Simulation summary

With r²SCAN, we obtain for InPt$_4$Sr$_2$Ge$_3$ (space group P$\bar{4}$m2) a Sr-site V$_{zz}$ of 2.23 ×10²¹ V/m², an EFG asymmetry parameter η at the Sr site of 0.30, a Sr NQCC (absolute value) of 16.5 MHz, a highest zero-field quadrupole resonance frequency of the Sr nuclei of 2.72 MHz, an In-site V$_{zz}$ of -5.84 ×10²¹ V/m² and an EFG asymmetry parameter η at the In site of 0.00.